substitutional N on the Si site at the CoSi2(001)/Si(001) interface, sevenfold structure, 1.69×10¹⁴ per cm²; r2SCAN (remark: another sort of site lies lower; the contact is strongly strained; a lone dopant may differ; an idealized interface; this method failed its lab check); energy difference ΔE (Co site in the bulk-like region of CoSi2 minus main interfacial site): 0.07 eV; energy difference ΔE (Si site in the bulk-like region of CoSi2 minus main interfacial site): 2.58 eV